{"compound": "single rhodium atom on the TiN(111) surface capped by a full NH monolayer at the lattice sites of the next nitrogen layer", "system": "no reaction with the surface", "method": "PBEsol", "remark": "the same calculation in r2SCAN+rVV10 missed its lab check; rests on an intact structure that is metastable against reacting with the surface; an idealized termination", "single-atom adsorption strength relative to the gas-phase atom (higher = more strongly bound) [eV]": 3.64}